Calculated properties

DFT (r2SCAN) run on amorphous Ga-Zn-O with Ga:Zn = 1:1, Zn atom (with a share of the trapped electrons; neighbours O at 1.94, 1.94 and 2.03 Å; nearest metal Ga at 2.36 Å; 5.75 Å from the defect) at interstitial H (charge -1; as a hydroxyl; nearest metals Ga at 2.4 Å, Zn at 2.5 Å, Zn at 2.5 Å, Ga at 2.8 Å and Ga at 3.0 Å) (remark: a learned potential made the glass; metals trap two of the electrons) finished: change in atomic-sphere s occupancy Δns (same atom, with the defect minus without) = 0.06
DFT (r2SCAN) run on amorphous Ga-Zn-O with Ga:Zn = 1:5, Zn atom (with a share of the trapped electrons; neighbours O at 1.99, 2.01 and 2.09 Å; nearest metal Ga at 2.40 Å; 1.73 Å from the defect) at an O vacancy (charge 0; the missing O was bonded to 1 Ga and 3 Zn; nearest metals Ga at 1.4 Å, Zn at 1.7 Å, Zn at 2.0 Å, Zn at 2.3 Å and Zn at 3.4 Å) (remark: a learned potential made the glass) finished: change in atomic-sphere s occupancy Δns (same atom, with the defect minus without) = 0.09
DFT (r2SCAN) run on non-crystalline In–Ga–Zn oxide with [In]:[Ga]:[Zn] = 5:1:6, In atom (with a share of the trapped electrons; neighbours O at 2.12, 2.15, 2.16, 2.22 and 2.52 Å; nearest metal Zn at 2.94 Å; 4.73 Å from the defect) at interstitial H (charge -1; as a hydroxyl; nearest metals In at 2.6 Å, In at 2.6 Å, In at 2.6 Å, Ga at 2.7 Å and Zn at 2.9 Å) (remark: a learned potential made the glass; it may ionize in a larger cell; metals trap two of the electrons, and in HSE06 such forms are almost never as stable as charge +1; includes a lasting rearrangement of the glass) finished: change in atomic-sphere s occupancy Δns (same atom, with the defect minus without) = 0.06
DFT (r2SCAN) run on a-InGaZnO4 obtained at a quenching rate of 3 K ps⁻¹, Ga atom (with a share of the trapped electrons; neighbours O at 1.83 and 1.90 Å; H at 1.65 Å; nearest metal In at 2.86 Å; 1.37 Å from the defect) at an O vacancy with one H 2.3 Å away (charge -1; as H on metal; the missing O was bonded to 2 In and 1 Ga; the metals nearest to the vacant site are Ga at 1.4 Å, In at 1.8 Å, In at 2.2 Å, Ga at 3.3 Å and Zn at 3.5 Å) (remark: a learned potential made the glass; metals trap two of the electrons, and in HSE06 such forms are almost never as stable as charge +1) finished: change in atomic-sphere s occupancy Δns (same atom, with the defect minus without) = 0.10
DFT (r2SCAN) run on amorphous In-Ga-O with In:Ga = 3:1, In atom (with a share of the trapped electrons; neighbours O at 2.12, 2.15, 2.18, 2.22 and 2.61 Å; nearest metal Ga at 2.61 Å; 3.73 Å from the defect) at interstitial H (charge -1; as a hydroxyl; nearest metals Ga at 2.3 Å, In at 2.4 Å, Ga at 2.6 Å, In at 2.6 Å and In at 3.4 Å) (remark: a learned potential made the glass; it may ionize in a larger cell; metals trap two of the electrons, and in HSE06 such forms are almost never as stable as charge +1) finished: change in atomic-sphere s occupancy Δns (same atom, with the defect minus without) = 0.11
DFT (r2SCAN) run on amorphous In-Ga-O with In:Ga = 1:2, Ga atom (with a share of the trapped electrons; neighbours O at 1.89, 1.95 and 2.01 Å; nearest metal In at 2.78 Å; 1.53 Å from the defect) at an O vacancy (charge 0; the missing O was bonded to 3 Ga; nearest metals Ga at 1.5 Å, In at 2.2 Å, Ga at 2.8 Å, Ga at 2.9 Å and Ga at 3.4 Å) (remark: a learned potential made the glass) finished: change in atomic-sphere s occupancy Δns (same atom, with the defect minus without) = 0.11